DFT results

Calculations on a (100)-oriented surface of PoGa$_2$Se$_4$ [I4/m] (11.3-Å-thick slab) with LAK (remark: doubtful: it includes the strain energy of another functional's geometry) yield a surface energy of 0.28 J/m².
With HSE06, we obtain for a (11-20)-oriented surface of TaVMoC$_2$ [R3m] (7.6-Å-thick slab) (remark: doubtful: it includes the strain energy of another functional's geometry) a surface energy of 3.24 J/m².